First-principles data

amorphous-phase InGaZnO4, O atom (bonded to 1 Ga and 2 Zn; 3.68 Å from the defect) at an O vacancy (charge +2; the missing O was bonded to 2 Ga and 1 Zn; nearest metals Ga at 2.3 Å, Zn at 2.6 Å, Ga at 3.0 Å, Ga at 3.4 Å and Zn at 3.4 Å); r²SCAN (remark: such values missed their lab check; a learned potential made the glass); ¹⁷O C_Q 5.46 MHz; EFG asymmetry parameter η 0.54
a-In–Ga–Zn–O with cation ratio In:Ga:Zn = 2:3:1, O atom (bonded to 1 In, 1 Ga and 1 Zn at 1.89 to 2.08 Å), sample 2, generated by quenching, no defect introduced; HSE06 on r2SCAN geometries (remark: such values missed their lab check; a learned potential made the glass); ¹⁷O C_Q 5.66 MHz
a-In–Ga–Zn–O with cation ratio In:Ga:Zn = 3:1:2, O atom (bonded to 3 In and 1 Zn; 3.33 Å from the defect) at interstitial H (charge -1; as a hydroxyl; nearest metals In at 2.6 Å, In at 2.6 Å, Ga at 2.7 Å, Zn at 2.8 Å and In at 3.1 Å); HSE06 on r2SCAN geometries (remark: such values missed their lab check; a learned potential made the glass; it may ionize in a larger cell; metals trap two of the electrons, and in HSE06 such forms are almost never as stable as charge +1); ¹⁷O C_Q -1.65 MHz
a-In–Ga–Zn–O with cation ratio In:Ga:Zn = 1:1:2, O atom (bonded to 2 In and 1 Zn; 3.69 Å from the defect) at an O vacancy holding one H (charge -1; as H on metal; the missing O was bonded to 2 In and 2 Zn; nearest metals In at 1.7 Å, Zn at 1.9 Å, Zn at 2.0 Å, Zn at 2.6 Å and Zn at 3.3 Å); LAK on r2SCAN geometries (remark: such values missed their lab check; a learned potential made the glass; it may ionize in a larger cell; metals trap two of the electrons, and in HSE06 such forms are almost never as stable as charge +1; includes a lasting rearrangement of the glass; the sign means little, as η is near 1); ¹⁷O C_Q 2.69 MHz